Calculated properties

* LiNaPb2Cl6 in R3, rhombohedral: r2SCAN heat of formation -1.64 eV atom⁻¹
* Rh4PtAl5 in P4/mmm, tetragonal: PET-OMat-S (machine-learned potential) heat of formation -1.05 eV atom⁻¹
* Sr2Te3Se3 in Cm, monoclinic: AM05 heat of formation -1.02 eV atom⁻¹
* Hf2Ir in I4/mmm, tetragonal: PBEsol heat of formation -0.67 eV atom⁻¹
* AuGaS2 in Ibam: r²SCAN+D3(BJ) heat of formation -0.60 eV atom⁻¹
* RuPdSi4 in R-3m, rhombohedral: PBEsol heat of formation -0.35 eV atom⁻¹
* Ti4CoAl3 in Cm, monoclinic: r²SCAN+rVV10 (remark: doubtful: it includes the strain energy of another functional's geometry) heat of formation -0.24 eV atom⁻¹
* BaCa4TeSe4 in C2/m, monoclinic: r2SCAN heat of formation -2.22 eV atom⁻¹
* La6RhCo2 in P-31m: r²SCAN+rVV10 heat of formation -0.12 eV atom⁻¹
* Ti2MoFe in P4/mmm, tetragonal: r2SCAN heat of formation -0.09 eV atom⁻¹
* Hg2SiS4 in I-42m, tetragonal: LDA (remark: doubtful: it includes the strain energy of another functional's geometry) heat of formation -0.48 eV atom⁻¹
* Mg2TaPt3 in P4/mmm, tetragonal: MACE-MPA-0 (machine-learned potential) heat of formation -0.80 eV atom⁻¹
* CuGaSe2 in I-42m: HSE06 heat of formation -0.52 eV atom⁻¹; vs lab value: CuGaSe2 (I-42d): formation enthalpy -316.6 kJ/mol
* Cs2RuF2I3Br in Fmm2, orthorhombic: PBEsol heat of formation -1.40 eV atom⁻¹
* La3NTe3 in C2/m, monoclinic: BEEF-vdW (remark: doubtful: it includes the strain energy of another functional's geometry) heat of formation -1.63 eV atom⁻¹
* TaSnPtS6 in Cm, monoclinic: HSE06 (remark: doubtful: it includes the strain energy of another functional's geometry) heat of formation -0.60 eV atom⁻¹